GGA-PBEsol gives V2CoNi2Si4(11-20) in #156 (5.6 Å thick film) a surface energy σ of 1.89 J m⁻².

rigid-ion Morse (force field) gives gadolinium disilicate(010) in #14 (5.5 Å thick film) a surface energy σ of 1.05 J m⁻².

PET-OMat-S (machine-learned potential) gives Sc3RhGaAl2Sn2(010) in #38 (17.9 Å thick film) a surface energy σ of 0.96 J m⁻².

BEEF-vdW gives Ba8Pt3Pd2(110) in #12 (22.9 Å thick film) (remark: doubtful: it includes the strain energy of another functional's geometry) a surface energy σ of 0.41 J m⁻².

EAM (force field) predicts that the (11-20) surface of CoPdNi3 in R3m (5.1 Å film) has a surface energy σ of 1.90 J m⁻².

HSE gives V3B3C(001) in #63 (7.4 Å thick film) (remark: doubtful: it includes the strain energy of another functional's geometry) a surface energy σ of 3.69 J m⁻².

PET-OMat-S (machine-learned potential) gives Ti3VC2N2(010) in #12 (4.5 Å thick film) a surface energy σ of 2.89 J m⁻².

r²SCAN gives HfTi3Pd2(110) in #99 (6.6 Å thick film) a surface energy σ of 2.08 J m⁻².